Compound  System  Method  Remark  Isotropic hyperfine coupling constant of ¹⁷⁷Hf [MHz]  ¹⁷⁷Hf anisotropic hyperfine parameter b (A∥ = a + 2b) [MHz]
monoclinic HfO2  cobalt incorporated on the hafnium sublattice (Co_Hf), charge 0, spin 5/2, about C1 symmetry, nucleus: Hf with 7 O at 2.04 to 2.24 Å, 3.78 Å from the atom with the most spin  DD-PBE0 on HSE06 geometries  hardly checked against measurements for such a metal; a lower, rearranged state exists; the isotropic part lacks core polarization  4.86  0.51